Calculated properties

wurtzite Al0.67Sc0.33N doped with 8.33% B on the cation sites, (0001) film with ε_xx = ε_yy = -2% in the film plane, one Al28Sc16B4N48 SQS supercell, all dipoles reversed together via the layered hexagonal structure by r²SCAN+rVV10 -> volume per cation site at the transition state 20.25 Å³, c/a (TS) 1.454, calculated E_g (at the transition state) 1.88 eV
electron-impact ion-pair formation from gas-phase AuCl(NH3) giving Au(NH3)⁺ and Cl⁻ by CCSD(T)//ωB97X-D3(BJ) (remark: not checked against measurements) -> 0 K thermochemical limit for the reaction 7.63 eV
isolated neutral Ga–Rb diatomic system, different orbitals for different spins, lowest state found by scalar-relativistic r²SCAN -> expectation value of the total spin-squared operator S² at r = 0.6 Å 6.01, expectation value of the total spin-squared operator S² at r = 0.7 Å 2.02, expectation value of the total spin-squared operator S² at r = 0.8 Å 2.02, expectation value of the total spin-squared operator S² at r = 0.9 Å 2.01, expectation value of the total spin-squared operator S² at r = 1 Å 2.01, expectation value of the total spin-squared operator S² at r = 1.1 Å 2.01
clean Co(0001), Cl atom (in BCl; bonded to B) of reacted BCl3 (split into BCl (on Co) and 2 × Cl (on Co)), coverage 1.19 × 10¹⁴ cm⁻² by r²SCAN ΔSCF on r²SCAN+rVV10 geometries (remark: not checked against measurements; other products may be lower) -> Cl 2p3/2 core-electron binding energy shift (ΔCEBE) relative to Cl bound to B in an isolated BCl3 molecule once the adsorbate-free substrate's work function is added -2.76 eV, Cl 2p3/2 CLS in the initial-state approximation, relative to Cl bonded to B in gas-phase BCl3, after addition of the adsorbate-free slab's work function 0.06 eV, Cl 2p3/2 core-level shift minus its initial-state part, both relative to Cl bonded to B in gas-phase BCl3 and with the adsorbate-free surface work function added -2.82 eV
cyclo[CH(SiH)CHCHCHCH] adsorbed on Si-terminated C49-TiSi2(021) (axes a < c < b) by optB88-vdW//rev-vdW-DF2 (remark: the same calculation in rev-vdW-DF2 missed its lab check) -> formation energy E_f with respect to gaseous SiH4, CH4 and H2 4.69 eV
gaseous n-Si4H10, name: tetrasilane by ωB97M-V//ωB97X-D3(BJ) -> Si(3p) character of the attached electron's orbital at the anion's equilibrium geometry 59 %, Si(3s) character of the attached electron's orbital at the anion's equilibrium geometry 26 %, H(1s) character of the attached electron's orbital at the anion's equilibrium geometry 9 %, excess-electron orbital weight outside the occupied free-atom shells (relaxed anion) 6 %, r.m.s. radius of the attached electron's orbital in the geometry-optimised anion 3.0 Å
an isolated pair of neutral Kr and Xe atoms, lowest electronic state found, relative to the separate atoms by scalar-relativistic Hartree-Fock (remark: the same calculation in r2SCAN missed its lab check on noble gases' repulsion below 80 eV) -> pair potential V(r) at r = 1.3 Å 95.02 eV, pair potential V(r) at r = 1.4 Å 69.51 eV, pair potential V(r) at r = 1.5 Å 51.46 eV, pair potential V(r) at r = 1.6 Å 38.89 eV, pair potential V(r) at r = 1.8 Å 23.10 eV, pair potential V(r) at r = 2 Å 13.66 eV
N_O at the 180° domain wall on (010) in polar orthorhombic HfO2 (space group Pca2_1), with the tetragonal pattern reversed and the polar layers in register, which is locally Pbca, at +1% biaxial strain across the polar axis, charge -1, defect at (0.25, 0.75, 0.25) of the non-polar parent's cell, 3-fold O site, one defect per 53 Å² of wall, wall moving with oxygen crossing the cation plane by r²SCAN+rVV10 (remark: not checked against measurements) -> pristine-wall migration barrier for the same area of wall 0.860 eV
gaseous LaCl2(C2H4), name: dichloro(ethylene)lanthanum by ωB97M-V//ωB97X-D3(BJ) (remark: not checked against measurements) -> adiabatic ionization energy 6.10 eV
distorted cubic TaN(100) without adsorbates, Cl atom (bonded to Si, and to Ta of the surface) of intact adsorbed SiMe3Cl, coverage 0.65 × 10¹⁴ cm⁻² by r²SCAN+rVV10 (remark: the thin slab distorts; the surface is metastable, as it has a lower form; at best metastable, as a reacted form is lower) -> r(Cl-Si) 2.13 Å, d(Cl–Ta_surf) 2.73 Å, z coordinate relative to the highest non-hydrogen atom of the slab without adsorbate 2.1 Å
tetragonal (P42/nmc) ZrO2 with N on 1.56% of the anion sites and F on 1.56% of the anion sites, stress-free, Zr32O62NF cell by GGA-PBEsol (remark: not checked against measurements) -> smallest pseudocubic lattice constant 5.074 Å, middle pseudocubic lattice parameter 5.074 Å, largest pseudocubic lattice parameter 5.181 Å
cluster of 5 Ru atoms on a MoSe2 monolayer, lowest-energy geometry found, no chemical reaction with the support by GGA-PBEsol (remark: the same calculation in r2SCAN+rVV10 missed its lab check) -> energy per atom to break the cluster up completely into isolated adatoms on the surface 1.41 eV, reaction energy for cluster(N) → cluster(N−1) + isolated adatom, all adsorbed 1.58 eV, formation energy per atom with respect to bulk metal 3.02 eV, cluster binding energy per atom with respect to atoms in vacuum (> 0 if bound) 4.75 eV
tetragonal (P42/nmc) ZrO2 with Ge on 6.25% of the cation sites, with the dopants filling adjacent cation planes in turn, normal to the polar phase's c axis, stress-free, Zr30Ge2O64 cell by r²SCAN+rVV10 -> mean Born dynamical charge of Ge 3.90 e, mean Born dynamical charge of Zr 5.43 e, mean Born dynamical charge of O -2.67 e
cleavage of CH3CH* into CH3* and CH* on γ-TiAl(110) terminated by Al by harmonic transition-state theory on rev-vdW-DF2 (remark: this method missed its lab check on barriers) -> log10 of the rate constant of the forward reaction in s⁻¹ at 200 °C -0.9, log10 of the rate constant of the forward reaction in s⁻¹ at 300 °C 1.6, log10 of the rate constant of the forward reaction in s⁻¹ at 400 °C 3.4, log10 of the reverse rate coefficient in s⁻¹ per surface site at 300 °C, for unit coverages of the reacting species -0.5
anatase TiO2 with 2 Y for Ti and 1 W for Ti in 8 formula units, lowest arrangement found, stress-free by LDA (remark: the same calculation in r2SCAN+rVV10 missed its lab check; the anatase cell is partly reconstructed; these methods wrongly put other TiO2 phases below rutile) -> relative energy (rutile = 0) -101.5 meV per formula unit
interstitial Sb in organosilicate glass (SiCOH) with CH2 making up a quarter of the inter-silicon bridges, charge state 0, averaged over cells by HSE06 on r²SCAN geometries (remark: not checked against measurements; the glass is a bond-switching model; a lower path may be missing; an electronic state is unsure) -> barrier to diffuse 10 Å from its lowest-energy site 2.09 eV
InGaZnO4 [P2/m], Zn_In, ordered-cation model, ground-state structure for each q by HSE (remark: the supercell may bias an open shell's anisotropy; its two charges lie on unlike sites or axes; not checked against measurements) -> thermodynamic transition level ε(0/-1) relative to the valence band maximum at a hydrostatic volumetric strain of -1.5% 0.528 eV, thermodynamic transition level ε(0/-1) relative to the valence band maximum at a hydrostatic volumetric strain of +1.5% 0.529 eV, CTL (0/-1) referenced to the valence band edge, -2% in-plane biaxial strain on (001) 0.653 eV, CTL (0/-1) referenced to the valence band edge, +2% in-plane biaxial strain on (001) 0.407 eV, (0/-1) charge transition level above the VBM at -1% strain under uniaxial stress along [100] 0.518 eV, (0/-1) charge transition level above the VBM at +1% strain under uniaxial stress along [100] 0.540 eV
the gas-phase addition MoO2Br2 + BH3 → MoH(O)(BH2O)Br2 by r²SCAN-D4//ωB97X-D3(BJ) (remark: not checked against measurements) -> molar reaction enthalpy Δ_rH at T = 298 K -87.1 kJ mol⁻¹
gas-phase ion-pair formation e⁻ + GeMe3(CH2Ph) → GeMe3⁺ + CH2Ph⁻ + e⁻ by PBE0-D3(BJ)//ωB97X-D3(BJ) (remark: not checked against measurements) -> 0 K thermochemical limit for the reaction 8.32 eV
S substituting for Sc at the Σ11 (113)[1-10] symmetric tilt grain boundary in L12 Al3Sc, solute coverage 0.9 atoms/nm² by GGA-PBEsol (remark: not checked against measurements) -> segregation energy from the same sort of site in bulk Al3Sc (negative if bound) at the most stable site -1.41 eV
Si2N2O [Cmc21], C on N's site, charge -1 by r²SCAN -> Bader partial charge q on one silicon atom lying 3.3 Å from the defect center 3.12 e, Bader partial charge q on one oxygen atom lying 3.5 Å from the defect center -1.64 e
gaseous RuFCl3, name: trichlorofluororuthenium by r²SCAN-D4//ωB97X-D3(BJ) (remark: not checked against measurements) -> anion VDE 4.28 eV
gas-phase reaction ReH(CO)5 → ReH(CO)4 + CO by ωB97M(2)//PBE0-D3(BJ) (remark: not checked against measurements) -> BDE_298 204.1 kJ mol⁻¹
bulk Si (Fd-3m) containing B_Si defects at a site fraction of 1.56% (7.7×10²⁰ cm⁻³), neutral dopants arranged periodically, fixed undoped r2SCAN cell, without spin-orbit interaction by HSE06 on r²SCAN geometries (remark: not checked against measurements) -> distance of E_F below the VB edge (undoped host, equal number of holes, jellium countercharge) 0.259 eV